Computed values

low-density a-InGaZnO4 (ρ = 4.75 g/cm³), O atom (bonded to 1 Ga and 2 Zn; 3.47 Å from the defect) at interstitial H (charge -1; as a hydroxyl; nearest metals Ga at 2.3 Å, Zn at 2.5 Å, Ga at 2.7 Å, Ga at 2.8 Å and Zn at 3.0 Å) / HSE06 on r2SCAN geometries (remark: such values missed their lab check; a learned potential made the glass; it may ionize in a larger cell; metals trap two of the electrons, and in HSE06 such forms are almost never as stable as charge +1; includes a lasting rearrangement of the glass) / quadrupole coupling C_Q of ¹⁷O 3.87 MHz